compound & symmetry & system & method & remark & average electron effective mass [mₑ] & experimental value \\
\hline
Ti2SiGeO8 & Immm & - & WC & - & 0.61 & - \\
Sc$_{3}$In$_{4}$GaBAl$_{3}$N$_{12}$ & P3 & - & r2SCAN & - & 0.22 & - \\
Mg$_{2}$SnSiN$_{4}$ & I$\bar{4}$ & - & WC & - & 0.25 & - \\
GaAl5As5P & Pmm2 & - & LDA & doubtful & 0.37 & - \\
GeBiSbTe4 & R3m & - & GLLB-SC & doubtful & 0.15 & - \\
Ba$_{6}$SiGeO$_{10}$ & I$\bar{4}$2m & - & PBEsol & - & 0.47 & - \\
In9Al2GaSe12 & P31m & - & rev-vdW-DF2 & - & 0.09 & - \\
Hf$_{2}$SnS$_{6}$ & C2/m & two-dimensional crystal, 1 layer & optB88-vdW & - & 0.54 & - \\
MgCdZnO$_{3}$ & Imm2 & - & PBEsol & - & 0.17 & - \\
Ga$_{3}$Al$_{3}$AsP$_{5}$ & Cm & - & PBEsol & doubtful & 0.35 & - \\
Ge4SnSiN8 & Pm & - & PBE & - & 0.25 & - \\
Sn$_{2}$Ge$_{6}$S$_{3}$Se$_{5}$ & - & two-dimensional crystal & r2SCAN & doubtful: it relaxed to a cell whose proportions differ from the given one's by over 8% & 0.34 & - \\
SnPb$_{2}$CdZnSe$_{5}$ & Cm & - & PBE & - & 0.18 & - \\
Sc$_{5}$InN$_{6}$ & C2/m & - & RPBE & - & 0.33 & - \\
Al$_{4}$GaInN$_{6}$ & Cm & - & rSCAN & - & 0.27 & - \\
Ti$_{2}$SnO$_{6}$ & C222 & - & PBE & doubtful & 1.73 & - \\
GeSi$_{2}$N$_{4}$ & Pm & - & GFN1-xTB (tight binding) & doubtful & 1.32 & - \\
Mg$_{4}$SSe$_{2}$Te & I$\bar{4}$2m & - & PBEsol & - & 0.20 & - \\
Cu2SO4 & Fddd & sheet, 3 layers & r2SCAN+D4 & - & 0.77 & - \\
rock-salt RbCl & Fm$\bar{3}$m & - & LDA & - & 0.39 & electron mass = 1 m_e (polaron mass, low magnetic field, approximate, cyclotron resonance) \\
YScInN$_{3}$ & C2/m & - & r2SCAN & - & 0.43 & - \\
BiSbS$_{2}$I$_{2}$ & Pmn2$_{1}$ & two-dimensional crystal, 2 layers & PBE+D3(BJ) & - & 0.31 & - \\
Si3Ge9N16 & P1 & - & LDA & - & 0.34 & - \\
GeP & C2/m & two-dimensional crystal, 2 layers & PBE+D3(BJ) & - & 0.33 & - \\
BiSb$_{3}$S$_{3}$Te$_{3}$ & Cm & two-dimensional crystal, 2 layers & PBE+D3(BJ) & doubtful: the gap is so narrow that the bands may be inverted & 0.13 & - \\
WMoS$_{2}$Se$_{2}$ & Pm & two-dimensional crystal, 2 layers & r2SCAN+D3(BJ) & - & 0.45 & - \\
YNbO$_{4}$ & P2/c & - & SCAN & - & 2.00 & - \\
t-BaF$_4$Sn & - & nanosheet, layer count 2 & PBE+D3(BJ) & - & 0.46 & - \\
H$_{4}$MgCdO$_{4}$ & C2/m & two-dimensional crystal, 1 layer & PBEsol+D3(BJ) & - & 0.46 & - \\
Li2CO3 & C2/m & - & PBE & - & 1.70 & - \\
brucite (MgH$_{2}$O$_{2}$) & - & two-dimensional crystal, 1 layer & optB86b-vdW & - & 0.77 & - \\
Sc$_{2}$InAlN$_{4}$ & P3m1 & - & PBE & - & 0.26 & - \\